{"formula": "Ru₅NiGe₃Si₃", "sg": "Imm2", "case": "+0.8% uniaxial strain along [010]", "xc": "rSCAN", "DOS within ~0.4 eV of E_F [states/eV per atom]": 0.402}
{"formula": "Cd₄Te₃Se", "sg": "P4̄3m", "case": "+3.6% shear strain between [001] and [110]", "xc": "DFT (PBEsol)", "average electron effective mass [m_e]": 0.05}
{"formula": "RbBe₃FeF₉", "sg": "P1", "xc": "PBE+U", "net spin moment [Bohr magnetons per atom]": 0.29}
{"formula": "In₄TeSeS₂", "sg": "P3m1", "xc": "HSE06@PBE", "calculated bandgap [eV]": 0.83}
{"formula": "phenacite-type germanium nitride", "case": "+3% uniaxial strain along [0001]", "xc": "DFT (PBEsol)", "average transverse strain [%]": -0.658}
{"formula": "La₄Y₂O₉", "sg": "C2/m", "case": "-2.25% biaxial strain in the (001) plane", "xc": "PET-OMat-S (machine-learned potential)", "volume per atom [Å^3/atom]": 15.1}
{"formula": "Ba₂SnTiO₆", "sg": "P4/mmm", "case": "-3% biaxial strain in the (110) plane", "xc": "SevenNet-0 (machine-learned potential)", "volume per atom [Å^3/atom]": 13.4}
{"formula": "WMoS2Se2", "sg": "P3m1", "case": "+3.6% shear strain between [11-20] and [0001]", "xc": "PBE+D3(BJ)", "energy relative to the unstrained structure [meV atom⁻¹]": 1.615, "τ [GPa]": 0.742}